According to r²SCAN+rVV10, the reaction Al-O + NH3 → Al-NH2 + H-O of one molecule with one Al-O bond in amorphous Al3O3N (at one 1.77 Å bond picked as typical, with the attacked Al bonded to 3 O and 1 N, and the leaving O to 3 Al at angles of 112° and 114° to the bond) (remark: a learned potential made the glass; other bonds change too) has a ΔZPE of the pre-reaction complex (vs. free molecule + bare glass) of 0.18 eV.